| formula | symmetry | method | average interband ε₂ between 800 and 2500 nm |
|---|---|---|---|
| calcium lanthanum copper germanide CaLaCu2Ge4 | Amm2, #38 | r2SCAN | 30 |
| WRu5 intermetallic | Amm2, #38 | r2SCAN | 59 |
| Chevrel-phase TmMo6S8 | - | r2SCAN | 2.9 |
| HfTi3N2 | P-3m1 | r2SCAN | 22 |
| MgAg5Zn4 intermetallic | P4/mmm, #123 | r2SCAN | 9.8 |
| TiNiBi intermetallic | Pmma, #51 | r2SCAN+rVV10 | 28 |
| Mn4Co3Ni intermetallic | P4/mmm, #123 | r2SCAN | 27 |
| Y2ScZrBi4 intermetallic | P2/m, #10 | r2SCAN+rVV10 | 11 |